First-principles data

Compound  Symmetry  Case  Method  Remark  Result
HfTa2Mn3  No. 123  (110) slab, film 6.5 angstroms in thickness  GGA-PBEsol  -  surface energy 2.9 J/m2
HfSnS2Te2  No. 8  -  r²SCAN  -  lattice constant a 14.00 Å; lattice constant b 7.466 Å; lattice constant c 7.940 Å
Mg2TiAu3  P4/mmm  (110) surface, 8.9 Å film  mBEEF  -  net moment 0.2 μB/atom
Sc4Ga2O  No. 139  (100) slab, film 4.2 angstroms in thickness  HSE  doubtful: this k-mesh is coarse for a metal  ionization energy 3.0 eV
La7LuSi8O28  No. 1  -  r²SCAN  -  energy of formation -3.4 eV/atom
W2IrPt  No. 123  (110) slab, film 5.8 angstroms in thickness  r2SCAN+rVV10+SOC  doubtful  density of states within about 0.2 eV of the Fermi level 0.834 states/eV per atom
NiPd5Si3  No. 38  -  HSEsol  -  density of states within about 0.4 eV of the Fermi level 0.168 states/eV per atom
Ti2V4W3  No. 164  (10-10) slab, film 11.3 angstroms in thickness  r²SCAN  -  work function 3.8 eV
La4SSe5  Immm  (100) surface, 6.5 Å film  r²SCAN  -  work function 4.1 eV
Ca2Ir3PdGe4  No. 115  -  r²SCAN  -  lattice constant a 4.205 Å; lattice constant c 10.25 Å
MnPt3Sb8  No. 148  (0001) slab, film 7.4 angstroms in thickness  GGA-PBEsol  not the ground state  mean distance to the nearest neighbour 2.628 Å; distance between the film's outermost nuclei 5.885 Å; shortest distance between two atoms 2.581 Å
L12 AuCu3  No. 221  indium-on-gold substitution, site fraction 1/8  r²SCAN  -  density of states within about 0.4 eV of the Fermi level 0.297 states/eV per atom